* cubic BaBiO3 (space group Pm-3m): DFT-HSE06 bulk modulus 124 GPa; vs measured: BaBiO3 (C2/m): bulk modulus 157 GPa (high-pressure X-ray diffraction)
* hexagonal Rb2AgCuTe2 (space group P-6m2): DFT-PBEsol bulk modulus 29 GPa
* tetragonal LaMnTiSn2 (space group I-4m2): MACE-MPA-0 (machine-learned potential) bulk modulus 65 GPa
* hexagonal CuZnAs (space group P6_3mc): PET-OMat-S (machine-learned potential) bulk modulus 70 GPa
* rhombohedral BaSiO3 (space group R-3m): rigid-ion Morse (force field) bulk modulus 140 GPa
* orthorhombic Sc2Pt2Al (space group Immm): DFT-PBEsol bulk modulus 140 GPa
* Hf2NbSb (space group Ama2): PET-OMAD-S (machine-learned potential) bulk modulus 125 GPa
* tetragonal PdCoPt2 (space group P4/mmm): PET-OMat-S (machine-learned potential) bulk modulus 196 GPa
* Ti4RuRh (space group P4/mmm): PET-OMat-S (machine-learned potential) bulk modulus 157 GPa
* delafossite CuScO2 (space group R-3m): DFT-HSE06 bulk modulus 147 GPa
* monoclinic NiCu2Sn4 (space group C2/m): DFT-PBEsol bulk modulus 94 GPa
* monoclinic MgSc2Se2S2 (space group C2): MACE-MPA-0+D3(BJ) (machine-learned potential) bulk modulus 33 GPa